V2N (I41/amd) by HISS => calculated electronic band gap 0.00 eV
K2AuCuSe2 (C2/m, No. 12), -0.75% biaxial strain in the (010) plane by PBEsol+D3 => calculated electronic band gap 1.42 eV
Cd3S2Te (Cm, No. 8), +4.5% biaxial strain in the (001) plane, other dimensions held by PBE0-1/3 => calculated electronic band gap 2.46 eV
HfSSe (C2/m, No. 12), at 1.5 GPa by mBEEF => calculated electronic band gap 0.88 eV
Ga4Al3P2As5 (Imm2, No. 44), at 3 GPa by r2SCAN => calculated electronic band gap 1.64 eV
Cu3AgZn2Si2Te8 (C2, No. 5) by M08-SO => calculated electronic band gap 2.99 eV
Ti2Fe2Rh2AlGa (P-4m2, No. 115) by LDA => calculated electronic band gap 0.00 eV
C6H8Cl2N2Ni (P2/c, No. 13) by LDA => calculated electronic band gap 0.58 eV
BaLuCuAlO5 (P4mm, No. 99) by r2SCAN => calculated electronic band gap 0.00 eV
aluminium titanate (Pnnm, No. 58), +3% biaxial strain in the (010) plane by LDA => calculated electronic band gap 3.62 eV
BaCd2Al (Cmcm, No. 63) by LDA => calculated electronic band gap 0.00 eV
chalcopyrite zinc germanium diarsenide, +2.4% uniaxial strain along [100], other dimensions held by HSE06 => calculated electronic band gap 0.83 eV [experiment: unstrained ZnGeAs2 (I-42d): band gap = 1.15 eV]